r²SCAN predicts that Mg2ZnN2 in P6_3/mmc (temperature: 300, grain: 20) has a maximum directional lattice thermal conductivity at 300 K from the Boltzmann transport equation with r2SCAN of 16.79 W/(m K), an average lattice thermal conductivity κ_L at 300 K without isotope scattering (Boltzmann transport equation, r2SCAN) of 15.70 W/(m K), a fractional four-phonon contribution to the inverse lifetime of heat-carrying phonons at 300 K from Boltzmann transport theory at the r2SCAN level of 3.6 %, a thermal-conductivity-weighted median phonon mean free path at 300 K from r2SCAN BTE calculations of 35.8 nm, a r2SCAN-BTE κ_l ∥ a at 300 K of 16.79 W/(m K) and a lattice thermal cond. κ_latt ∥ b (T = 300 K, r2SCAN, Boltzmann eq.) of 16.79 W/(m K).

r²SCAN+rVV10 gives Cs2NaInAs2 in Ibam (temperature: 300) a maximum directional lattice thermal conductivity at 300 K from the Boltzmann transport equation with r2SCAN of 1.91 W/(m K), an average lattice thermal conductivity κ_L at 300 K without isotope scattering (Boltzmann transport equation, r2SCAN) of 1.35 W/(m K), a fractional four-phonon contribution to the inverse lifetime of heat-carrying phonons at 300 K from Boltzmann transport theory at the r2SCAN level of 10.1 %, a thermal-conductivity-weighted median phonon mean free path at 300 K from r2SCAN BTE calculations of 24.9 nm, a r2SCAN-BTE κ_l ∥ a at 300 K of 1.39 W/(m K) and a lattice thermal cond. κ_latt ∥ b (T = 300 K, r2SCAN, Boltzmann eq.) of 0.75 W/(m K).

r²SCAN+rVV10 gives Au3InO6 in R-3m (temperature: 300) a maximum directional lattice thermal conductivity at 300 K from the Boltzmann transport equation with r2SCAN of 33.87 W/(m K), an average lattice thermal conductivity κ_L at 300 K without isotope scattering (Boltzmann transport equation, r2SCAN) of 23.21 W/(m K), a fractional four-phonon contribution to the inverse lifetime of heat-carrying phonons at 300 K from Boltzmann transport theory at the r2SCAN level of 5.4 %, a thermal-conductivity-weighted median phonon mean free path at 300 K from r2SCAN BTE calculations of 90.0 nm, a r2SCAN-BTE κ_l ∥ a at 300 K of 33.87 W/(m K) and a lattice thermal cond. κ_latt ∥ b (T = 300 K, r2SCAN, Boltzmann eq.) of 33.87 W/(m K).

r²SCAN gives MgAl4SiP6 in P2_1 a maximum directional lattice thermal conductivity at 300 K from the Boltzmann transport equation with r2SCAN of 42.36 W/(m K).